Calculations on monoclinic NbBaCsSe4 (space group No. 11) with r²SCAN+rVV10 yield a shear modulus of 7 GPa and a Young's modulus of 17 GPa.
With r²SCAN+U, we obtain for triclinic W2CoLi2O8 (space group No. 2) a shear modulus of 62 GPa and a Young's modulus of 159 GPa.
With DFT-r2SCAN, we obtain for Bi3ScO6 (space group R-3) a shear modulus of 44 GPa and a Young's modulus of 113 GPa.
Calculations on cubic Fe4NbSc (space group No. 216) with DFT-r2SCAN yield a shear modulus of 87 GPa and a Young's modulus of 215 GPa.
With r²SCAN+rVV10, we obtain for tetragonal SnHgK2Te4 (space group No. 121) a shear modulus of 13 GPa and a Young's modulus of 32 GPa.
With DFT-r2SCAN, we obtain for cubic TiSiO4 (titanium orthosilicate) (space group No. 216) a shear modulus of 28 GPa and a Young's modulus of 77 GPa.
Calculations on trigonal LuCaNaF6 (space group No. 143) with DFT-r2SCAN yield a shear modulus of 51 GPa and a Young's modulus of 129 GPa.
Calculations on monoclinic SnCdCu2Te3S (space group No. 8) with r²SCAN+rVV10 yield a shear modulus of 21 GPa and a Young's modulus of 56 GPa.
Calculations on orthorhombic SmKF4 (space group No. 62) with DFT-r2SCAN yield a shear modulus of 33 GPa and a Young's modulus of 86 GPa.
With DFT-r2SCAN, we obtain for Co3ZnN (space group Pm-3m) a shear modulus of 110 GPa and a Young's modulus of 282 GPa.
With r²SCAN+rVV10, we obtain for orthorhombic Zn2Ca (space group No. 74) a shear modulus of 29 GPa and a Young's modulus of 72 GPa.
With r²SCAN+rVV10, we obtain for triclinic CoB12S11O54 (space group No. 1) a shear modulus of 40 GPa and a Young's modulus of 90 GPa.
Calculations on monoclinic CuPdSr2 (space group No. 11) with r²SCAN+rVV10 yield a shear modulus of 20 GPa and a Young's modulus of 50 GPa.
Calculations on triclinic Cu3VSi8P12 (space group No. 1) with DFT-r2SCAN yield a shear modulus of 49 GPa and a Young's modulus of 126 GPa.
Calculations on tetragonal Ga10NiLa2 (space group No. 139) with r²SCAN+rVV10 yield a shear modulus of 47 GPa and a Young's modulus of 118 GPa.
With r²SCAN+rVV10, we obtain for hexagonal ordered Cs0.75K0.25 (space group No. 194) a shear modulus of 1 GPa and a Young's modulus of 2 GPa.
Calculations on rhombohedral V4C3H (space group No. 166) with DFT-r2SCAN yield a shear modulus of 181 GPa and a Young's modulus of 445 GPa.
Calculations on Sc2SnO (space group Pnma) with DFT-r2SCAN yield a shear modulus of 39 GPa and a Young's modulus of 102 GPa.
Calculations on orthorhombic Hf6CdN4 (space group No. 63) with DFT-r2SCAN yield a shear modulus of 111 GPa and a Young's modulus of 282 GPa.
Calculations on orthorhombic Ba2SiO4 (space group Pnma) with DFT-r2SCAN yield a shear modulus of 38 GPa and a Young's modulus of 98 GPa.
With r²SCAN+rVV10, we obtain for orthorhombic In4Co2Sc5 (space group No. 55) a shear modulus of 54 GPa and a Young's modulus of 135 GPa.
Calculations on triclinic PdGd4O7 (space group No. 2) with DFT-r2SCAN yield a shear modulus of 65 GPa and a Young's modulus of 171 GPa.
With DFT-r2SCAN, we obtain for LiCaP (space group Pnma) a shear modulus of 40 GPa and a Young's modulus of 95 GPa.
With r²SCAN+rVV10, we obtain for monoclinic Al2Cu2TeS3 (space group No. 5) a shear modulus of 34 GPa and a Young's modulus of 90 GPa.